Calculated properties

r2SCAN predicts that WRh$_3$ in P6$_3$/mmc has a lattice parameter a of 5.465 angstrom and a c-axis lattice parameter of 4.342 angstrom. Experiment gives it a = 5.453, c = 4.35 Å (MgCd3 type, ordered by annealing at 1200 C, X-ray diffraction).

r2SCAN predicts that Ga$_5$Al$_3$P$_8$ in Pm has a lattice parameter a of 6.692 angstrom, a b of 3.864 angstrom and a c-axis lattice parameter of 12.80 angstrom.

PBEsol predicts that Pd5Te in C2/m has a lattice parameter a of 8.774 angstrom, a b of 4.064 angstrom, a c-axis lattice parameter of 5.556 angstrom, a mass density of 11.74 g/cm³, a mean nearest-neighbour (NN) spacing of 2.735 angstrom and an angle β between the conventional lattice vectors a and c of 109.6 deg.

r2SCAN predicts that Ta$_4$AuSiC$_2$ in P-6m2 has a lattice parameter a of 3.202 angstrom, a c-axis lattice parameter of 12.86 angstrom, a mass density of 14.15 g/cm³, a mean nearest-neighbour (NN) spacing of 2.327 angstrom and a shortest interatomic distance d$_{min}$ of 2.170 angstrom.

r2SCAN predicts that a gallium atom occupying an arsenic lattice site in Y$_4$AsTe$_3$ in Cmmm (1 in every 4 substituted) has a lattice parameter a of 8.717 angstrom, a b of 12.22 angstrom, a c-axis lattice parameter of 4.271 angstrom, an average distance from the dopant site to its 6 nearest neighbors of 2.860 angstrom and a per-atom volume change ΔV/V$_0$ of 0.459 %.

r2SCAN predicts that Zn substituting for Cu in RbCuTe3 in C2/c (1 in 6) has a lattice parameter a of 7.988 angstrom, a b of 10.70 angstrom, a c-axis lattice parameter of 7.956 angstrom, an average distance from the dopant site to its 5 nearest neighbors of 2.750 angstrom and a per-atom volume change ΔV/V$_0$ of 1.515 %.

PBEsol gives RuCoCu$_2$ in P4/mmm a lattice parameter a of 2.493 angstrom, a c-axis lattice parameter of 7.600 angstrom, a mass density of 10.10 g/cm³, a mean nearest-neighbour (NN) spacing of 2.493 angstrom and a shortest interatomic distance d$_{min}$ of 2.493 angstrom.

r2SCAN gives I substituting for Br in Cs2SCl4Br2 in I4/mmm (1 in 8) a lattice parameter a of 7.580 angstrom, a c-axis lattice parameter of 10.11 angstrom, a mean distance between the dopant and the closest atom of 2.684 angstrom and a per-atom volume change ΔV/V$_0$ of 1.129 %.

r2SCAN predicts that Pt2Cu5Zn in Pbam has a lattice parameter a of 5.253 angstrom, a b of 10.50 angstrom and a c-axis lattice parameter of 3.678 angstrom.

r2SCAN predicts that a strontium atom occupying a rubidium lattice site in Rb$_2$KCoH$_6$ in Fm-3m (1 in every 8 substituted) has a lattice parameter a of 8.304 angstrom, an average distance from the dopant site to its 12 nearest neighbors of 2.784 angstrom and a per-atom volume change ΔV/V$_0$ of -1.978 %.

r2SCAN gives an arsenic atom occupying a titanium lattice site in cubic dititanium carbide (1 in every 32 substituted) a lattice parameter a of 8.633 angstrom, an average distance from the dopant site to its 3 nearest neighbors of 2.569 angstrom and a per-atom volume change ΔV/V$_0$ of 0.470 %.

PBEsol gives Zn$_2$STe in Cm a lattice parameter a of 6.998 angstrom, a b of 4.040 angstrom and a c-axis lattice parameter of 20.01 angstrom.

r2SCAN gives a gallium atom occupying a mercury lattice site (site 1 of 2) in Cd$_3$Hg$_2$Zn$_2$S$_7$ in Cm (1 in every 6 substituted) a lattice parameter a of 6.999 angstrom, a b of 4.041 angstrom, a c-axis lattice parameter of 23.57 angstrom, an average distance from the dopant site to its 4 nearest neighbors of 2.306 angstrom and a per-atom volume change ΔV/V$_0$ of -0.589 %.

r2SCAN gives a tin atom occupying an antimony lattice site in BaMg$_2$SbBi in P3m1 (1 in every 9 substituted) a lattice parameter a of 4.837 angstrom, a c-axis lattice parameter of 8.258 angstrom, an average distance from the dopant site to its 4 nearest neighbors of 2.895 angstrom and a per-atom volume change ΔV/V$_0$ of 0.141 %.

r2SCAN predicts that a mercury atom occupying an aluminum lattice site (3-fold site) in Ga$_2$Al$_2$N$_3$P in R3m (1 in every 8 substituted) has a lattice parameter a of 3.289 angstrom, a c-axis lattice parameter of 33.59 angstrom, an average distance from the dopant site to its 3 nearest neighbors of 2.267 angstrom and a per-atom volume change ΔV/V$_0$ of 2.125 %.

PBEsol predicts that an arsenic atom occupying a nitrogen lattice site in NiCN$_2$ (nickel cyanamide) in Cmcm (1 in every 16 substituted) has a lattice parameter a of 3.116 angstrom, a b of 5.360 angstrom, a c-axis lattice parameter of 9.351 angstrom, a mean distance between the dopant and the closest atom of 1.760 angstrom and a per-atom volume change ΔV/V$_0$ of 5.163 %.

r2SCAN predicts that chalcopyrite silver indium disulfide has a lattice parameter a of 5.898 angstrom and a c-axis lattice parameter of 11.32 angstrom. Measurements on it find a = 5.82 Å (chalcopyrite, 300 K).

r2SCAN gives W$_2$ReO$_9$ in Cmmm a lattice parameter a of 7.407 angstrom, a b of 12.76 angstrom and a c-axis lattice parameter of 3.792 angstrom.

HSE06 gives an antimony atom occupying a phosphorus lattice site in cristobalite-type PNO in I2$_1$2$_1$2$_1$ (1 in every 12 substituted) a lattice parameter a of 4.538 angstrom, a b of 4.899 angstrom, a c-axis lattice parameter of 7.106 angstrom, an average distance from the dopant site to its 4 nearest neighbors of 1.895 angstrom and a per-atom volume change ΔV/V$_0$ of 3.969 %.

PBEsol predicts that a thallium atom occupying a gallium lattice site (site 2 of 5) in ZnIn$_4$Ga$_5$ in P1 (1 in every 15 substituted) has a lattice parameter a of 5.740 angstrom, a b of 6.632 angstrom, a c-axis lattice parameter of 6.836 angstrom, an average distance from the dopant site to its 9 nearest neighbors of 3.135 angstrom and a per-atom volume change ΔV/V$_0$ of 2.099 %.

r2SCAN gives V$_4$N$_2$PAs in P-6m2 a lattice parameter a of 3.063 angstrom, a c-axis lattice parameter of 11.10 angstrom, a mass density of 6.219 g/cm³, a mean nearest-neighbour (NN) spacing of 2.144 angstrom and a shortest interatomic distance d$_{min}$ of 2.003 angstrom.

PBEsol predicts that a zinc atom occupying a cobalt lattice site (site 1 of 4) in Fe$_3$Co$_7$ in P-6m2 (4.76% Zn-doped) has a lattice parameter a of 2.456 angstrom, a c-axis lattice parameter of 20.20 angstrom, an average distance from the dopant site to its 12 nearest neighbors of 2.488 angstrom and a per-atom volume change ΔV/V$_0$ of 3.410 %.

r2SCAN+D3(BJ) predicts that HfZrSn$_2$Se$_8$ in P-3m1 has a lattice parameter a of 3.794 angstrom and a c-axis lattice parameter of 24.85 angstrom.

r2SCAN predicts that BaSn$_2$O$_3$ in Imma has a lattice parameter a of 6.204 angstrom, a b of 8.115 angstrom, a c-axis lattice parameter of 10.25 angstrom, a mass density of 5.442 g/cm³, a mean nearest-neighbour (NN) spacing of 2.185 angstrom and a shortest interatomic distance d$_{min}$ of 2.070 angstrom.

r2SCAN gives a sodium atom occupying a strontium lattice site in scheelite-type strontium molybdate(VI) in I4$_1$/a (1 in every 8 substituted) a lattice parameter a of 5.406 angstrom, a c-axis lattice parameter of 11.92 angstrom, an average distance from the dopant site to its 8 nearest neighbors of 2.595 angstrom and a per-atom volume change ΔV/V$_0$ of -0.732 %.

r2SCAN gives VCo5Cu2 in I4/mmm (remark: doubtful) a lattice parameter a of 3.532 angstrom, a c-axis lattice parameter of 14.45 angstrom, a mass density of 8.709 g/cm³, a mean nearest-neighbour (NN) spacing of 2.497 angstrom and a V–neighbour distance averaged over the 12 closest atoms of 2.504 angstrom.

HSE06 predicts that a potassium atom occupying a cesium lattice site in CsCl$_2$ in I4/mmm (1 in every 10 substituted) has a lattice parameter a of 4.829 angstrom, a c-axis lattice parameter of 21.61 angstrom, an average distance from the dopant site to its 9 nearest neighbors of 3.737 angstrom and a per-atom volume change ΔV/V$_0$ of -2.050 %.

r2SCAN predicts that a zinc atom occupying a nickel lattice site (site 3 of 4) in Ni$_4$Cu$_3$Al$_7$ in Amm2 (25% Zn-doped) has a lattice parameter a of 2.788 angstrom, a b of 4.157 angstrom, a c-axis lattice parameter of 31.00 angstrom, an average distance from the dopant site to its 8 nearest neighbors of 2.637 angstrom and a per-atom volume change ΔV/V$_0$ of 5.267 %.

PBEsol gives a platinum atom occupying a tantalum lattice site in M-gadolinium orthotantalate (1 in every 4 substituted) a lattice parameter a of 6.932 angstrom, a b of 10.94 angstrom, a c-axis lattice parameter of 5.059 angstrom, an average distance from the dopant site to its 4 nearest neighbors of 1.950 angstrom and a per-atom volume change ΔV/V$_0$ of -0.168 %.

r2SCAN predicts that a phosphorus atom occupying a bismuth lattice site in Ba$_5$Sn$_2$Bi in Fmmm (1 in every 4 substituted) has a lattice parameter a of 12.87 angstrom, a b of 12.89 angstrom, a c-axis lattice parameter of 16.64 angstrom, an average distance from the dopant site to its 10 nearest neighbors of 3.814 angstrom and a per-atom volume change ΔV/V$_0$ of -1.657 %.

r2SCAN+rVV10 gives Ge$_2$BiInTe$_5$ in P3m1 a lattice parameter a of 4.231 angstrom and a c-axis lattice parameter of 17.53 angstrom.

r2SCAN gives an iron atom occupying a tin lattice site in Ti$_5$Sn$_3$ in P6$_3$/mcm (1 in every 12 substituted) a lattice parameter a of 7.996 angstrom, a c-axis lattice parameter of 5.409 angstrom, an average distance from the dopant site to its 11 nearest neighbors of 2.781 angstrom and a per-atom volume change ΔV/V$_0$ of -1.556 %.